Calculated properties

tetragonal ordered GaTe₀.₅Se₀.₅ (space group P4mm)
functional: HSE06
lowest zone-center optical phonon frequency (negative if imaginary): 52.07 cm⁻¹

trigonal InGa₂TeSe₂ (space group P3m1), +3.6% biaxial strain in the (0001) plane, other dimensions held
functional: rVV10
total energy per atom referenced to zero strain: 19.25 meV atom⁻¹
average in-plane normal stress (+ tensile, − compressive): 2.699 GPa

orthorhombic WV₃N₄ (space group Pmm2), on the lattice of WMo3N4
functional: MS2
DOS within ~0.2 eV of EF: 0.435 states/eV per atom

rhombohedral HfNbC₂ (space group R3̄m), +3% biaxial strain in the (11-20) plane
functional: r2SCAN
strain component in the direction normal to (112̄0): -1.443 %